{"formula": "cubic Pd3Bi2S2", "sg": "I213", "case": "Sn substituting for Bi, site fraction 1/8", "xc": "BEEF-vdW", "remark": "doubtful: it includes the strain energy of another functional's geometry", "substitutional energy [eV]": -0.22}
{"formula": "Hf4RhPd3", "sg": "Pm", "case": "Zn substituting for Pd (site 2 of 3), 1 in 12", "xc": "PET-OMat-S (machine-learned potential)", "substitutional energy [eV]": 1.22}
{"formula": "hexagonal Zr4GaC2P", "sg": "P-6m2", "case": "Sn substituting for Ga, site fraction 1/4", "xc": "BEEF-vdW", "substitutional energy [eV]": -0.44}
{"formula": "orthorhombic BaCaZnS3", "sg": "Cmcm", "case": "Hg substituting for Zn, site fraction 1/6", "xc": "HSE06", "substitutional energy [eV]": 1.53}
{"formula": "trigonal Y2CuAl3", "sg": "P3m1", "case": "Ag substituting for Cu, site fraction 1/4", "xc": "r2SCAN+rVV10", "substitutional energy [eV]": -0.01}
{"formula": "hexagonal Y2CSe", "sg": "P63/mmc", "case": "Cl substituting for Se, site fraction 1/8", "xc": "WC", "remark": "doubtful: it includes the strain energy of another functional's geometry", "substitutional energy [eV]": -0.55}
{"formula": "alpha-ThSi2-type lanthanum digermanide", "sg": "I41/amd", "case": "As substituting for Ge, site fraction 1/20", "xc": "PET-OMat-S (machine-learned potential)", "substitutional energy [eV]": -0.33}
{"formula": "rhombohedral Ta2V3Mo", "sg": "R-3m", "case": "Nb substituting for vanadium, site fraction 1/12", "xc": "r2SCAN+rVV10", "substitutional energy [eV]": 0.61}